We ran PBEsol, harmonic on MgNi6CdN2 (Fm-3m) and found that its PBEsol maximum zone-center phonon frequency without the nonanalytic term is 598 1/cm, its lowest phonon frequency at cell-doubling q-points (PBEsol, negative if imaginary) is 80 1/cm and its PBEsol highest phonon frequency ω_max is 601 1/cm.